DFT results

When the C_B(-1,-1) C_B(0,0) C_B(1,1) C_N(-1,-1) C_N(-2,-2) C_N(0,0) O_N(-1,0) Be_B(1,0) defect complex in hBN under (+1.8, +1.8)% strain is calculated with ΔSCF with r2SCAN, the triplet above the ground state is 2.39 eV.